A (011)-oriented surface of CuHf3InIr2Sb2 (Imm2) was studied in DFT (PBEsol) (remark: may be polar), where its surface energy equals 1.96 J/m².
Ge(SO4)(SeO3) (P-3) was studied in r²SCAN+rVV10, where its energy of formation equals -1.27 eV per atom.
A (10-14)-oriented surface of CuN2S2Zr2 (R3m) was studied in DFT (r2SCAN), where its surface energy equals 0.85 J/m².
KCu32Ag6 (P-3m1) was studied in DFT (r2SCAN), where its density equals 8.16 g/cm³, its energy above competing phases equals 55 meV/atom, its cohesive energy equals 3.60 eV/atom and its states at Fermi level equals 0.28 per eV per atom.
Within hybrid DFT (HSE06), Zn3CrN4 (Pmn21) is found to have a calculated least direct gap of 2.56 eV.
Within r²SCAN+U, Cu16O32TaY7 (C2) is found to have a shear modulus of 73 GPa and a Young's modulus of 193 GPa.
A (110)-oriented surface of As4CdGe2Mg (I-4) (against: TiO2) was studied in HSE06, as a correction to r²SCAN+rVV10, where its ionisation energy by HSE06 equals 5.31 eV and its electron affinity by HSE06 equals 4.19 eV.
Within DFT (r2SCAN), Fe2K3NaO8 (C2/c) is found to have a bulk modulus of 35 GPa.
Within DFT (r2SCAN), Li2MgZnAs2 (I-42d) is found to have a net moment of 0.00 μB per atom.
Gd3HK3NO5 (Cm) was studied in DFT (r2SCAN), where its bulk modulus equals 81 GPa.
Within DFT (r2SCAN), ErGa6 (P4/nbm) is found to have a mean surface energy of the equilibrium shape of 0.85 J/m², a flatness of the equilibrium shape of 1, an elongation of the equilibrium shape of 1.23, a sphericity of the equilibrium shape of 0.95 and a formation energy of a 5 nm particle of -0.200 eV per atom.
Sb2Se2Te (P21/c) was studied in r²SCAN+rVV10, where its net moment equals 0.00 μB per atom.
Co3Pt (Pmma) was studied in DFT (r2SCAN), where its shear modulus equals 102 GPa and its Young's modulus equals 263 GPa.
CsRb3Cd4Cl12 (Im-3) was studied in r²SCAN+rVV10, where its volume equals 27.7 Å³ per atom.
AlF6InKNa (F-43m) was studied in hybrid DFT (HSE06), where its calculated least direct gap equals 5.28 eV.
F6NiSi (R-3) was studied in r²SCAN+U, where its bulk modulus equals 44 GPa.